Q: What does r2SCAN+rVV10 with HSE06 band edges give for GeSb2Te4 (0001) deposited on PrN (100) (remark: 4f levels left out; this method missed its lab check)?
A: The Ev(GeSb2Te4) - Ev(PrN) is 0.23 eV and the Ec(GeSb2Te4) - Ec(PrN) is -0.08 eV.

Q: What does r2SCAN+U+rVV10 give for NH4VO(PO4)·H2O (P21)?
A: The 1D u_rms(N) at 0 K is 0.073 Å, the 1D u_rms(H) at 0 K is 0.145 Å, the 1D u_rms(V) at 0 K is 0.043 Å, the 1D u_rms(P) at 0 K is 0.044 Å and the 1D u_rms(O) at 0 K is 0.064 Å.

Q: What does r2SCAN meta-GGA give for Ir3ZrB2 (P6/mmm)?
A: The Ir quadrupolar coupling magnitude is 216 MHz, the highest pure quadrupole resonance frequency of iridium is 112 MHz, the principal EFG component Vzz at the B site is -0.34 ×10²¹ V/m², the B quadrupolar coupling magnitude is 0.335 MHz and the highest pure quadrupole resonance frequency of boron is 0.168 MHz.

Task: estimate the r2SCAN meta-GGA result for the Mössbauer signal from 193Ir nuclei in GaIrRhHf (I-4m2).
Answer: iridium quadrupole splitting Δ 1.52 mm/s, principal EFG component Vzz at the Ir site 9.85 ×10²¹ V/m² and Ir-site field-gradient asymmetry parameter 0.00